Crystal & System & Method & Remark & Switching barrier Eb [meV per 4-atom cell] \\
\hline
monolayer of SnS-type Sn₂STe whose upper sublayer holds Sn and S and whose lower sublayer holds Sn and Te & fixed-lattice homogeneous switching & r2SCAN & not checked against measurements; the gap closes away from the polar form, so it's sensitive to the k-mesh & 258.76 \\
monolayer of SnS-type Si₂SeTe whose upper sublayer holds Si and Se and whose lower sublayer holds Si and Te & fixed-lattice homogeneous switching & HSE06 on r2SCAN+rVV10 geometries & not checked against measurements; not at this method's own saddle & 377.03 \\
Janus monolayer SnGeTe₂ of SnS type with Ge–Te in the top sublayer and Sn–Te in the bottom sublayer & fixed-lattice homogeneous switching & HSE06 on r2SCAN+rVV10 geometries & not checked against measurements; not at this method's own saddle & 90.92 \\